Simulation summary

Calculations on V3Mn2Fe in P-3m1 (temperature: 300, mass of: V, mass: 100.0) with Boltzmann equation in r²SCAN, with V's mass set to 100 yield an average phonon linewidth-to-frequency ratio at room temperature from the r2SCAN Boltzmann transport equation with the mass of one element modified of 0.15 %, a share of κ_lat due to interband phonon tunnelling at room temperature (r2SCAN, Boltzmann equation, mass substitution on one element) of 0.27 %, a four-phonon scattering fraction for heat-carrying modes at room temperature from the Boltzmann transport equation with r2SCAN and an altered atomic mass for one element of 14.9 % and a mean free path above which phonons carry half of the heat at room temperature (Boltzmann transport equation, r²SCAN, altered mass for one element) of 77.9 nm.